Simulation summary

MgMnPd6 (1 0 0) in #107, 3.9 Å film
functional: AM05
average DOS within approximately ±0.2 eV of the Fermi level: 0.734 states/eV per atom
degree of spin polarisation around E_F: 9.27 %
maximum local spin moment: 4.030 μ_B

Sn2HgBi2 (1 0 0) in #2, 8.8 Å film
functional: LDA
remark: doubtful
average DOS within approximately ±0.2 eV of the Fermi level: 0.460 states/eV per atom

HfTa3WC5 (1 1 0) in #107, 4.5 Å film
functional: GGA-PBEsol
remark: doubtful
average DOS within approximately ±0.2 eV of the Fermi level: 0.446 states/eV per atom

BaCaZn (1 1 0) in #129, 10.9 Å film
functional: GGA-PBEsol
average DOS within approximately ±0.2 eV of the Fermi level: 1.031 states/eV per atom